First-principles data

With DFT-r2SCAN, we obtain for Ba2Cd3O5 (Immm) (remark: no self-trapped carrier was found) an electron self-trapping energy of 0.00 eV. Calculations on NbCd$_2$SbO$_7$ (P4$_1$22, No. 91) with DFT-r2SCAN (remark: no self-trapped carrier was found) yield an electron self-trapping energy of 0.00 eV. Calculations on WSnNaRb$_2$Cs$_2$O$_3$F$_9$ (R3m, No. 160) with DFT-r2SCAN yield an electron self-trapping energy of 1.68 eV, a depth of the self-trapped electron's level of 3.80 eV and a self-trapping energy of an electron on a metal or metalloid of 1.68 eV. Calculations on Nb$_9$O$_{25}$As (I$\bar{4}$, No. 82) with DFT-r2SCAN yield an electron self-trapping energy of 0.05 eV and a depth of the self-trapped electron's level of 0.69 eV. With DFT-r2SCAN, we obtain for TaSnGaO$_6$ (P4$_2$nm, No. 102) (remark: no self-trapped carrier was found) an electron self-trapping energy of 0.00 eV. With DFT-r2SCAN, we obtain for ScNb3O6 (P63/mcm) (remark: no self-trapped carrier was found) an electron self-trapping energy of 0.00 eV. With DFT-r2SCAN, we obtain for Bi$_4$O$_7$ (P$\bar{1}$, No. 2) an electron self-trapping energy of 0.58 eV and a depth of the self-trapped electron's level of 1.44 eV. With r²SCAN+rVV10, we obtain for Si$_{20}$S$_{39}$ (P1, No. 1) an electron self-trapping energy of 0.32 eV and a depth of the self-trapped electron's level of 1.36 eV. With DFT-r2SCAN, we obtain for TiO2 (P6222) an electron self-trapping energy of 0.23 eV, a depth of the self-trapped electron's level of 0.86 eV and a depth of the level of an electron self-trapped on Ti of 0.86 eV. Calculations on LiCaBiMoO6 (Pna21) with DFT-r2SCAN yield an electron self-trapping energy of 1.04 eV, a depth of the self-trapped electron's level of 2.15 eV and a self-trapping energy of an electron on a metal or metalloid of 1.04 eV. With DFT-r2SCAN, we obtain for wolframite-type gallium orthotantalate an electron self-trapping energy of 0.28 eV and a depth of the self-trapped electron's level of 1.32 eV.